DFT results

Within HSE06, Al2SbAs (P-4m2) (remark: doubtful: it includes the strain energy of another functional's geometry) is found to have a formation energy referenced to the F-43m phases of AlSb and AlAs of 39.91 meV atom⁻¹.